formula & space group & case & theory & remark & result \\
\hline
cubic Al$_{3}$Pu & - & +4.5% biaxial strain in the (001) plane & r2SCAN+SOC & - & density of states within about 0.4 eV of the Fermi energy 0.966 states/eV per atom; largest on-site spin moment 4.983 Bohr magnetons; maximum magnitude of the site-projected orbital moment 1.526 Bohr magnetons \\
Si$_{9}$C$_{7}$ & R3m & - & r2SCAN+rVV10 & doubtful & density of states within about 0.4 eV of the Fermi energy 0.208 states/eV per atom \\
In$_{3}$S$_{4}$ & Fd$\bar{3}$m & - & PBEsol & - & density of states within about 0.4 eV of the Fermi energy 0.326 states/eV per atom \\
Mo$_{2}$Ti$_{2}$SSe$_{7}$ & P3m1 & - & r2SCAN+D3(BJ) & - & density of states within about 0.4 eV of the Fermi energy 0.255 states/eV per atom \\
InCu$_{3}$AuAg & P$\bar{3}$m1 & P-3m1 order with 100% unlike pairs & PBEsol & - & density of states within about 0.4 eV of the Fermi energy 0.298 states/eV per atom; ω$_{max}$(Γ) of the simulation cell 189.7 cm-1; total energy with respect to the P3m1-ordered phase 4.324 meV per atom \\
Ga$_{4}$AuAg$_{2}$Sr & I4/mmm & - & PBEsol & - & density of states within about 0.4 eV of the Fermi energy 0.390 states/eV per atom \\
CuSc$_{6}$TeSe & P$\bar{6}$2c & - & PBEsol & - & density of states within about 0.4 eV of the Fermi energy 1.114 states/eV per atom; ω$_{max}$(Γ) of the simulation cell 267.2 cm-1; total energy with respect to the P$\bar{6}$-ordered phase 6.223 meV per atom \\
ZrTa2VS8 & P2/m & - & r2SCAN+rVV10 & - & density of states within about 0.4 eV of the Fermi energy 0.361 states/eV per atom; spin polarization around the Fermi energy 40.66 %; largest on-site spin moment 1.687 Bohr magnetons \\
C2H6Te6 & P21/c & - & LDA & - & density of states within about 0.4 eV of the Fermi energy 0.226 states/eV per atom \\
Bi$_{2}$FeCoO$_{8}$ & Cmmm & +0.75% biaxial strain in the (100) plane & PBEsol & - & density of states within about 0.4 eV of the Fermi energy 0.473 states/eV per atom; spin polarization around the Fermi energy -48.47 %; largest on-site spin moment 2.000 Bohr magnetons; ΔE vs. the undeformed cell 0.972 meV per atom; mean biaxial stress (tension positive) 2.361 GPa \\
Ta3NbMo2 & I4/mmm & +0.5% biaxial strain in the (001) plane & AM05 & - & density of states within about 0.4 eV of the Fermi energy 1.012 states/eV per atom \\
Nb4SnC3 & P63/mmc & - & r2SCAN+rVV10 & - & density of states within about 0.4 eV of the Fermi energy 0.403 states/eV per atom \\
NiSi$_{2}$P$_{3}$ & Cm & Cm order & r²SCAN & - & density of states within about 0.4 eV of the Fermi energy 0.287 states/eV per atom; total energy with respect to the Imm2-ordered phase 54.43 meV per atom \\
NbSTe & Cm & at 1.5 GPa & optB86b-vdW & doubtful: the average over energy may be far from the value at the Fermi level itself, and can even change the other way & density of states within about 0.4 eV of the Fermi energy 0.710 states/eV per atom \\
MnFe8Co3Pd4 & P4mm & - & optB88-vdW & - & density of states within about 0.4 eV of the Fermi energy 1.016 states/eV per atom; spin polarization around the Fermi energy -37.88 %; largest on-site spin moment 2.848 Bohr magnetons \\
Lu$_{2}$Br$_{5}$ & P2$_{1}$/m & -1.5% uniaxial strain along [010] & r2SCAN+D3(BJ) & doubtful: the average over energy may be far from the value at the Fermi level itself, and can even change the other way & density of states within about 0.4 eV of the Fermi energy 0.358 states/eV per atom \\